First-principles data

indium gallium oxide (amorphous, 2 In per 1 Ga), O atom (bonded to 4 In; 2.97 Å from the defect) at an O vacancy (charge 0; the missing O was bonded to 4 In; nearest metals In at 1.8 Å, In at 2.1 Å, In at 2.3 Å, In at 2.7 Å and Ga at 3.7 Å) / HSE06 on r2SCAN geometries (remark: such values missed their lab check; a learned potential made the glass) / nuclear quadrupole coupling constant C_Q of ¹⁷O -3.92 MHz